First-principles data

We ran HSE06 on CsB3S5 (P1, no. 1) (under uniaxial strain of -3% in the [100] direction) and found that its maximum distance from Cs to its first-shell neighbors is 4.551 angstrom and its mean ε_trans is 0.907 %.

When Mg2IrRhZn4 (Amm2) is calculated with r²SCAN, the volume per atom is 16.2 Å³/atom.

We ran PBEsol on Pd6MnV (P4/mmm, no. 123) and found that its vt (polycrystal) is 2.822 km s⁻¹ and its ΘD (elastic) is 388.5 K.

When Sn4LiNaCl10 (I422, no. 97) (at a pressure of 4 GPa) is calculated with r²SCAN, the dilatation ΔV/V is -14.00 %.

When Sn5SSe3Te (I4mm, no. 107) is calculated with r²SCAN, the volume per atom is 28.4 Å³/atom.

We ran r²SCAN on Ti2P2O9 (P21/c, no. 14) (under uniaxial strain of -1.6% in the [010] direction) (remark: doubtful) and found that its hole eff. mass (directional harmonic avg.) is 4.846 m_e.

We ran PBEsol+DMFT on B20 MnGe and found that its maximum dynamically screened moment of a d shell in the paramagnetic state is 1.279 Bohr magnetons, its largest unscreened (instantaneous) d-shell local moment is 2.293 Bohr magnetons and its effective mass enhancement is 2.756.

We ran PBEsol+SOC on Al3CuPtRu (Pmm2, no. 25) and found that its magnetic moment is 0.11 μB per atom.

We ran r²SCAN on Sn3GaPd2Ca2 (Cm, no. 8) and found that its mean distance between the gallium site and the 7 closest atoms is 2.899 angstrom.

We ran PET-OMAD-S (machine-learned potential) on B2SbAs (Cm, no. 8) and found that its volume per atom is 15.7 Å³/atom.

We ran MACE-MPA-0 (machine-learned potential) on CuRuAl12 (R-3) (remark: without LO-TO splitting) and found that its ω_max(Γ) is 344 cm-1.

When CuBaTeO6 (P-31c, no. 163) is calculated with PBEsol, the computed band-gap energy is 0.00 eV.

When CaNiSn (P4/nmm) (+2% uniaxial strain along [001]) is calculated with PBEsol, the electronic density of states near the Fermi level (within about 0.2 eV) is 0.730 states/eV per atom, the E(ε) − E(0) is 1.954 meV atom⁻¹ and the σ (uniaxial, tension positive) is 1.447 GPa.

We ran PBEsol+D3(BJ) on C3H6N10O3 (P1, no. 1) (remark: doubtful) and found that its CBM effective mass is 6.30 m_e.

When Cu7W (Fm-3m, no. 225) is calculated with PBEsol, the lowest zone-center optical phonon frequency (negative if imaginary) is 71.07 cm-1.

We ran HSE06@PBE on Ga7AlN8 (Cm) and found that its computed band-gap energy is 3.41 eV.

When In3Cu3Pd4Ni2 (P3m1, no. 156) (at a pressure of 9 GPa) is calculated with r²SCAN (remark: doubtful: the average over energy may be far from the value at the Fermi level itself, and can even change the other way), the electronic density of states near the Fermi level (within about 0.4 eV) is 0.479 states/eV per atom.

We ran MACE-MPA-0 (machine-learned potential) on BiIn2Cu6Sb (P-6m2, no. 187) and found that its E_form is 0.17 eV/atom.

When Zn3AuSr4 (Pmm2, no. 25) (-3% (001) biaxial strain) is calculated with vdW-DF-C09, the electronic density of states near the Fermi level (within about 0.2 eV) is 0.694 states/eV per atom and the mean in-plane stress σ∥ (positive = tensile) is -1.759 GPa.

When NiAg2W3 (P4/mmm, no. 123) is calculated with HSE03, the lowest zone-center optical phonon frequency (negative if imaginary) is 60.20 cm-1.

When Pd4Ni3Co (R3m, no. 160) is calculated with EAM (force field), the bulk modulus B0 is 165 GPa.

When BaAsP2 (P-1, no. 2) is calculated with r²SCAN, the ΘD (elastic) is 263.2 K.

We ran PBEsol on Ir2CrGe (Fm-3m, no. 225) and found that its lowest zone-center optical phonon frequency (negative if imaginary) is 103.3 cm-1.

When ZnIrCrTi (F-43m, no. 216) (under uniaxial strain of -1% in the [001] direction) is calculated with WC, the local orbital moment on the most magnetic species is 0.044 Bohr magnetons.